* Ba2AuCuAs2 in P-6m2: HSE06 hybrid DFT (remark: doubtful: it includes the strain energy of another functional's geometry) ΔH_f -0.97 eV atom⁻¹